DFT results

DFT-PBEsol predicts that a neutral vacant Pt site (Va_Pt) in Ti2VPt (Fm-3m, no. 225) (calculated in a cell of 32 atoms) has an avg. 1NN radial relaxation around the defect (+ outward, − inward) of -0.148 Å and a largest displacement of a host atom of 0.148 Å.
DFT-PBEsol gives neutral antisite B on the Li sublattice (B_Li) in LiB2C4 (Amm2, no. 38) (calculated in a cell of 28 atoms) an avg. 1NN radial relaxation around the defect (+ outward, − inward) of -0.073 Å and a largest displacement of a host atom of 0.318 Å.
DFT-PBEsol gives a neutral As-on-Al antisite (site 2 of 6) in Al6Sb5As (Pm) (24-atom cell) an avg. 1NN radial relaxation around the defect (+ outward, − inward) of 0.100 Å and a largest displacement of a host atom of 0.137 Å.
DFT-PBEsol predicts that a neutral vacant Ca site (Va_Ca) in CaSb2 (P2_1/m, no. 11) (calculated in a cell of 24 atoms) has an avg. 1NN radial relaxation around the defect (+ outward, − inward) of -0.083 Å and a largest displacement of a host atom of 0.297 Å.
DFT-PBE gives neutral antisite In on the Ga sublattice (In_Ga) in CuAu-ordered In0.5Ga0.5Sb (calculated in a cell of 32 atoms) an avg. 1NN radial relaxation around the defect (+ outward, − inward) of 0.133 Å and a largest displacement of a host atom of 0.133 Å.
DFT-PBEsol predicts that a neutral Si vacancy in CuGa2SiN4 (P-6m2) (32-atom cell) has an avg. 1NN radial relaxation around the defect (+ outward, − inward) of 0.377 Å and a largest displacement of a host atom of 0.762 Å.
DFT-r2SCAN gives a neutral N vacancy (site 4 of 6) in GaAlN2 (Cm) (36-atom cell) an avg. 1NN radial relaxation around the defect (+ outward, − inward) of -0.004 Å and a largest displacement of a host atom of 0.114 Å.
DFT-PBE predicts that neutral antisite Al on the Zn sublattice (Al_Zn) in ZnAl (R-3m, no. 166) (calculated in a cell of 50 atoms) has an avg. 1NN radial relaxation around the defect (+ outward, − inward) of 0.008 Å and a largest displacement of a host atom of 0.029 Å.
r²SCAN+rVV10 gives a neutral vacant Te site (Va_Te) (site 2 of 2) in ordered WS0.5Se0.5Te (P3m1, no. 156) (calculated in a cell of 24 atoms) an avg. 1NN radial relaxation around the defect (+ outward, − inward) of -0.129 Å and a largest displacement of a host atom of 0.160 Å.
DFT-PBEsol gives a neutral Ta-on-Sc antisite in ScTaO4 (Pc) (24-atom cell) an avg. 1NN radial relaxation around the defect (+ outward, − inward) of -0.063 Å and a largest displacement of a host atom of 0.138 Å.
DFT-r2SCAN predicts that a neutral vacant Ti site (Va_Ti) in MgTi2O4 (I4_1/amd, no. 141) (calculated in a cell of 28 atoms) has an avg. 1NN radial relaxation around the defect (+ outward, − inward) of 0.161 Å and a largest displacement of a host atom of 0.230 Å.
DFT-PBEsol gives a neutral vacant O site (Va_O) in SbFeO3 (R3c, no. 161) (calculated in a cell of 30 atoms) an avg. 1NN radial relaxation around the defect (+ outward, − inward) of 0.133 Å and a largest displacement of a host atom of 0.353 Å.
DFT-PBEsol predicts that a neutral O vacancy (site 5 of 6) in Pb3ZrTi2O9 (Cm) (30-atom cell) has an avg. 1NN radial relaxation around the defect (+ outward, − inward) of 0.114 Å and a largest displacement of a host atom of 0.264 Å.
DFT-r2SCAN gives a neutral Hf-on-Ti antisite in Hf2Zr2TiN5 (R3m) (40-atom cell) an avg. 1NN radial relaxation around the defect (+ outward, − inward) of 0.026 Å and a largest displacement of a host atom of 0.045 Å.
DFT-PBEsol predicts that a neutral vacant Ru site (Va_Ru) in four-layer hexagonal BaRuO3 (calculated in a cell of 40 atoms) has an avg. 1NN radial relaxation around the defect (+ outward, − inward) of 0.138 Å and a largest displacement of a host atom of 0.403 Å.
DFT-r2SCAN predicts that neutral antisite Si on the Sn sublattice (Si_Sn) (next to 3 Ge and 1 Si) in ordered Sn0.5Ge0.25Si0.25 (P3m1, no. 156) (calculated in a cell of 32 atoms) has an avg. 1NN radial relaxation around the defect (+ outward, − inward) of -0.161 Å and a largest displacement of a host atom of 0.163 Å.
DFT-PBE gives a neutral Ti vacancy in TiSi (Cmmm) (32-atom cell) an avg. 1NN radial relaxation around the defect (+ outward, − inward) of -0.063 Å and a largest displacement of a host atom of 0.142 Å.
DFT-r2SCAN gives a neutral vacant Ir site (Va_Ir) in IrRhAl2 (P4/mmm, no. 123) (calculated in a cell of 32 atoms) an avg. 1NN radial relaxation around the defect (+ outward, − inward) of -0.121 Å and a largest displacement of a host atom of 0.121 Å.
DFT-PBEsol predicts that a neutral vacant Nb site (Va_Nb) in ordered Ta0.5Nb0.5C (P-6m2, no. 187) (calculated in a cell of 32 atoms) has an avg. 1NN radial relaxation around the defect (+ outward, − inward) of 0.035 Å and a largest displacement of a host atom of 0.100 Å.
DFT-PBEsol gives a neutral vacant Ca site (Va_Ca) in Ca2NI (R-3m, no. 166) (calculated in a cell of 28 atoms) an avg. 1NN radial relaxation around the defect (+ outward, − inward) of 0.257 Å and a largest displacement of a host atom of 0.258 Å.
DFT-PBEsol predicts that a neutral vacant O site (Va_O) (next to 2 Li and 4 Mg) in LiMg6MnO8 (P4/mmm, no. 123) (calculated in a cell of 32 atoms) has an avg. 1NN radial relaxation around the defect (+ outward, − inward) of 0.122 Å and a largest displacement of a host atom of 0.140 Å.
DFT-PBEsol predicts that a neutral As vacancy in zinc-blende GaAs (F-43m) (32-atom cell) has an avg. 1NN radial relaxation around the defect (+ outward, − inward) of -0.266 Å and a largest displacement of a host atom of 0.266 Å.
DFT-PBEsol gives neutral antisite Mn on the Te sublattice (Mn_Te) (next to 3 Mn and 3 Zn) in Mn2ZnTe3 (P-3m1, no. 164) (calculated in a cell of 24 atoms) an avg. 1NN radial relaxation around the defect (+ outward, − inward) of -0.874 Å and a largest displacement of a host atom of 1.074 Å.
DFT-PBEsol predicts that a neutral Ti vacancy in TiSiC2 (R3m) (28-atom cell) has an avg. 1NN radial relaxation around the defect (+ outward, − inward) of 0.034 Å and a largest displacement of a host atom of 0.204 Å.